Computed values

compound  space group  theory  remark  formation energy [eV atom⁻¹]
ordered Sc₃Cu₂Al₀.₅In₀.₅  I4/mmm  r²SCAN  -  -0.4
Ca₂Pt₃Ag  R3̄m  PET-OMAD-S (machine-learned potential)  -  -0.7
AuInS2  P42/m  r2SCAN+rVV10  doubtful: it includes the strain energy of another functional's geometry  -0.5
Ga₃PAsSb  Cm  SevenNet-0 (machine-learned potential)  -  -0.3